DFT results

1. regular Si-Si bond with added H near the interface of nitrided SiO2 on Si(001), distance from interface 1 into the Si: 1.2 Å: DFT (r2SCAN) (remark: one site in one model; not checked against measurements) binding energy (positive if bound) relative to interstitial H 8.6 Å into the Si (Fermi level at the VBM of Si) 0.91 eV, binding energy (positive if bound) relative to interstitial H 8.6 Å into the Si (Fermi level at mid-gap of Si) 0.91 eV, binding energy (positive if bound) relative to interstitial H 8.6 Å into the Si (Fermi level at the CBM of Si) 0.90 eV